Simulation summary

## cubic In$_2$O$_3$, substitutional Mg impurity at the In site, In site with C2 symmetry, charge state -1, free-carrier scattering neglected, defect concentration 1 × 10²⁰ cm⁻³, at 300 K, within the RTA
PBEsol (partly with r2SCAN force constants) + T-matrix and Boltzmann transport results
remark: the same calculation in r2SCAN missed its lab check on dopants that give free carriers; the defect's scattering is probably a little low
frequency up to which the spectral thermal conductivity integrates to 50% of κ$_{lat}$: 1.5 THz
cutoff phonon mean free path for 50% accumulation of κ$_{lat}$: 120 nm